Calculated properties

| Crystal | Space group | System | Functional | Result |
|---|---|---|---|---|
| ZrTiSi2 | Pmn21 | +1% biaxial strain in the (001) plane | TPSS | computed VBM–CBM gap 0.0 eV |
| Cs4ClBr3 | Cmmm | -1.5% biaxial strain in the (001) plane | HSE06@PBE | computed minimum direct band gap 5.557 eV |